1. Sc<sub>2</sub>SeS<sub>2</sub> (Immm): G0W0@r2SCAN (with r2SCAN's spin-orbit coupling added) calculated direct QP gap (G₀W₀+SOC) 3.03 eV, calculated ΔE<sub>g</sub> (direct minus fundamental, SOC-corrected G0W0) 0.49 eV
2. MgAl<sub>2</sub>GeN<sub>4</sub> (Pmn2<sub>1</sub>): G0W0@r2SCAN (with r2SCAN's spin-orbit coupling added) calculated direct QP gap (G₀W₀+SOC) 5.47 eV, calculated ΔE<sub>g</sub> (direct minus fundamental, SOC-corrected G0W0) 0.00 eV
3. Ga<sub>2</sub>Se<sub>5</sub> (I4/m): G0W0@r2SCAN (with r2SCAN's spin-orbit coupling added) calculated direct QP gap (G₀W₀+SOC) 2.51 eV, calculated ΔE<sub>g</sub> (direct minus fundamental, SOC-corrected G0W0) 0.07 eV
4. In<sub>4</sub>Se<sub>3</sub>S (R3m): G0W0@r2SCAN (with r2SCAN's spin-orbit coupling added) calculated direct QP gap (G₀W₀+SOC) 1.53 eV, calculated ΔE<sub>g</sub> (direct minus fundamental, SOC-corrected G0W0) 0.00 eV
5. MgZn<sub>4</sub>Te<sub>5</sub> (P3m1): G0W0@r2SCAN (with r2SCAN's spin-orbit coupling added) calculated direct QP gap (G₀W₀+SOC) 2.29 eV, calculated ΔE<sub>g</sub> (direct minus fundamental, SOC-corrected G0W0) 0.00 eV
6. Sr<sub>4</sub>Nb<sub>2</sub>O<sub>9</sub> (P-3c1): G0W0@r2SCAN (with r2SCAN's spin-orbit coupling added) calculated direct QP gap (G₀W₀+SOC) 6.08 eV, calculated ΔE<sub>g</sub> (direct minus fundamental, SOC-corrected G0W0) 0.00 eV
7. GaAlS<sub>3</sub> (Cc): G0W0@r2SCAN (with r2SCAN's spin-orbit coupling added) calculated direct QP gap (G₀W₀+SOC) 3.96 eV, calculated ΔE<sub>g</sub> (direct minus fundamental, SOC-corrected G0W0) 0.00 eV
8. Zn<sub>5</sub>SeS<sub>4</sub> (I-4m2): G0W0@r2SCAN (with r2SCAN's spin-orbit coupling added) calculated direct QP gap (G₀W₀+SOC) 3.36 eV, calculated ΔE<sub>g</sub> (direct minus fundamental, SOC-corrected G0W0) 0.00 eV